Compound & Case & Theory & Remark & Result \\
\hline
dissociation step *CCN → *CN + *C on the (111) facet of Rh & - & harmonic transition-state theory on rev-vdW-DF2 & this method missed its lab check on barriers & log10 of the forward rate constant in s⁻¹ (200 °C) 0.4; log10 of the forward rate constant in s⁻¹ (300 °C) 2.5; log10 of the forward rate constant in s⁻¹ (400 °C) 4.0; log10 of the backward rate constant in s⁻¹ (300 °C, per site at unit coverages) 1.7 \\
reaction TiF4* + SiI3* → TiF3* + SiFI3* on Si-terminated C49-TiSi2(021) (axes a < c < b) & - & harmonic transition-state theory on rev-vdW-DF2 & this method missed its lab check on barriers; the surface itself rearranges; an adsorbate has partly split; further bonds break past the saddle & log10 of the forward rate constant in s⁻¹ (200 °C, per site at unit coverages) 7.8; log10 of the forward rate constant in s⁻¹ (300 °C, per site at unit coverages) 8.5; log10 of the forward rate constant in s⁻¹ (400 °C, per site at unit coverages) 9.0 \\
reaction Ti(C6H6)* → Ti* + C6H6* on Al-terminated γ-TiAl(110) & - & harmonic transition-state theory on rev-vdW-DF2 & this method missed its lab check on barriers & log10 of the forward rate constant in s⁻¹ (200 °C) -11.6; log10 of the forward rate constant in s⁻¹ (300 °C) -7.1; log10 of the forward rate constant in s⁻¹ (400 °C) -4.0; log10 of the backward rate constant in s⁻¹ (300 °C, per site at unit coverages) 8.8 \\
dissociation of adsorbed RuCl(CO) into adsorbed Ru(CO) and adsorbed Cl on the Ru/Si-terminated (110) surface of CsCl-type RuSi & - & harmonic transition-state theory on RPBE//rev-vdW-DF2 & - & log10 of the forward rate constant in s⁻¹ (200 °C) 4.0; log10 of the forward rate constant in s⁻¹ (300 °C) 5.6; log10 of the forward rate constant in s⁻¹ (400 °C) 6.6; log10 of the backward rate constant in s⁻¹ (300 °C, per site at unit coverages) 11.7 \\
N2(a) → 2 N(a), CoSi2(110), Co/Si termination & - & harmonic transition-state theory on RPBE//rev-vdW-DF2 & a much lower path may exist & log10 of the forward rate constant in s⁻¹ (200 °C) -12.1; log10 of the forward rate constant in s⁻¹ (300 °C) -8.0; log10 of the forward rate constant in s⁻¹ (400 °C) -5.1; log10 of the backward rate constant in s⁻¹ (300 °C, per site at unit coverages) -2.5; log10 of the reaction probability per collision from the gas (300 °C) -21.2 \\
decomposition of adsorbed Ta((CH3)3CNH2)(NH) to adsorbed Ta(NH) and (CH3)3CNH2 on the nitrogen-terminated (10-11) surface of ε-TaN & - & harmonic transition-state theory on optB88-vdW//rev-vdW-DF2 & the same calculation in rev-vdW-DF2 missed its lab check on barriers; the barrier may be far too high, as the path may not begin at the reactant's lowest pose & log10 of the forward rate constant in s⁻¹ (200 °C) -1.2; log10 of the forward rate constant in s⁻¹ (300 °C) 1.4; log10 of the forward rate constant in s⁻¹ (400 °C) 3.3; log10 of the backward rate constant in s⁻¹ (300 °C, per site at unit coverages) -0.6 \\
*Al(CH3)Br2 → *Al(CH3)Br + *Br over Mo(111) & - & harmonic transition-state theory on optB88-vdW//rev-vdW-DF2 & the same calculation in rev-vdW-DF2 missed its lab check on barriers & log10 of the forward rate constant in s⁻¹ (200 °C) 10.6; log10 of the forward rate constant in s⁻¹ (300 °C) 10.9; log10 of the forward rate constant in s⁻¹ (400 °C) 11.1; log10 of the backward rate constant in s⁻¹ (300 °C, per site at unit coverages) 7.8; log10 of the reaction probability per collision from the gas (300 °C) 0.0 \\
*SiHCl3 → *SiHCl2 + *Cl over Ni(111) & - & harmonic transition-state theory on rev-vdW-DF2 & this method missed its lab check on barriers; it probably has a faster way to split; the saddle is mainly another motion than the bond's breaking & log10 of the forward rate constant in s⁻¹ (200 °C) 9.2; log10 of the forward rate constant in s⁻¹ (300 °C) 9.7; log10 of the forward rate constant in s⁻¹ (400 °C) 10.1; log10 of the backward rate constant in s⁻¹ (300 °C, per site at unit coverages) -3.0; log10 of the reaction probability per collision from the gas (300 °C) -2.8 \\
dissociation of MoOCl4* into MoCl4* and O* on Si-terminated hexagonal MoSi2(10-11) & - & harmonic transition-state theory on r²SCAN+rVV10//rev-vdW-DF2 & the same calculation in rev-vdW-DF2 missed its lab check on barriers; it probably has a faster way to split; only an estimate, as no saddle converged; further bonds break past the saddle & log10 of the forward rate constant in s⁻¹ (200 °C) 4.5; log10 of the forward rate constant in s⁻¹ (300 °C) 6.0; log10 of the forward rate constant in s⁻¹ (400 °C) 7.1; log10 of the reaction probability per collision from the gas (300 °C) 0.0 \\
the reaction Ir(Me-amd)* → Ir* + Me-amd* on Si-terminated IrSi(011) (axes b < a < c) & Me-amd: N,N'-dimethylacetamidinate & harmonic transition-state theory on RPBE//rev-vdW-DF2 & - & log10 of the forward rate constant in s⁻¹ (200 °C) 2.2; log10 of the forward rate constant in s⁻¹ (300 °C) 4.0; log10 of the forward rate constant in s⁻¹ (400 °C) 5.3; log10 of the backward rate constant in s⁻¹ (300 °C, per site at unit coverages) 6.0 \\
*HCN → *CN + *H over Ir(111) & - & harmonic transition-state theory on optB88-vdW//rev-vdW-DF2 & the same calculation in rev-vdW-DF2 missed its lab check on barriers & log10 of the forward rate constant in s⁻¹ (200 °C) 3.3; log10 of the forward rate constant in s⁻¹ (300 °C) 5.1; log10 of the forward rate constant in s⁻¹ (400 °C) 6.4; log10 of the backward rate constant in s⁻¹ (300 °C, per site at unit coverages) 3.6; log10 of the reaction probability per collision from the gas (300 °C) -1.1 \\
MoO2NCl(ad) → MoO2N(ad) + Cl(ad) on β-Mo2N(001) (Mo/N-terminated) & - & harmonic transition-state theory on optB88-vdW//rev-vdW-DF2 & the same calculation in rev-vdW-DF2 missed its lab check on barriers & log10 of the forward rate constant in s⁻¹ (200 °C) 11.6; log10 of the forward rate constant in s⁻¹ (300 °C) 11.8; log10 of the forward rate constant in s⁻¹ (400 °C) 12.0; log10 of the backward rate constant in s⁻¹ (300 °C, per site at unit coverages) 9.6 \\